Computed values

r2SCAN meta-GGA gives a platinum atom occupying a copper lattice site in kusachiite (bismuth cuprate) (on 1 of 4 sublattice sites) (remark: not the ground state) a total magnetization of the cell of 3 μB and a maximum atom-resolved spin moment of 0.653 μB.

HSE06 hybrid DFT gives neutral tellurium on the zinc site (next to 4 S) in Cd₃S₄TeZn₂ in Imm2 (30 atoms per supercell, pure elements as reference) (remark: doubtful: it includes the strain energy of another functional's geometry) a formation enthalpy of 3.6 eV.

BEEF-vdW predicts that a (010)-oriented surface of Ti-Mo compound TiMo₃ in Immm (film thickness 8.8 Å) has an electron work function of 4.6 eV.

r2SCAN meta-GGA predicts that a silver atom occupying a palladium lattice site in barium palladium rhodium germanide (BaPdRhGe₂) in I4̄m2 (on 1 of 5 sublattice sites) has a unit cell dimension a of 4.258 Å, a c of 12.20 Å, a mean dopant–neighbour distance over the 4 closest atoms of 2.533 Å and a relative change in volume per atom of 0.317 %.

N12 predicts that the Co-Pt-Cu compound CoPtCu in I4mm has a near-Fermi-level density of states (DOS, window half-width ≈ 0.2 eV) of 0.975 states/eV per atom, an average band velocity magnitude at EF of 3.165 10⁵ m/s, an electron spin polarization in an energy window around EF of -64.41 % and a maximum atom-resolved spin moment of 1.633 μB.

r2SCAN+D3(BJ)-ATM gives neutral sulfur on the mercury site in HgS₂TeZn₂ in P3m1 (24 atoms per supercell, pure elements as reference) a formation enthalpy of 2.3 eV.

r2SCAN meta-GGA gives the Ba-Ca-Zn compound BaCaZn in P4/nmm a near-Fermi-level density of states (DOS, window half-width ≈ 0.2 eV) of 0.913 states/eV per atom.

r2SCAN meta-GGA predicts that a (100)-oriented surface of Ag-Sn compound Ag₂Sn in I4/mmm (film thickness 9.1 Å) has an electron work function of 4.1 eV.